We ran PBEsol+DMFT on Ru_{Co} in Heusler Co2GaTi (1 in every 16 substituted) and found that its largest lasting moment of a d shell in the paramagnet is 0.350 μB and its largest instantaneous moment of a d shell is 1.577 μB.
We ran PBEsol+DMFT on L12 Co3V and found that its largest lasting moment of a d shell in the paramagnet is 0.202 μB, its largest instantaneous moment of a d shell is 1.840 μB and its mass enhancement of the quasiparticles is 1.486.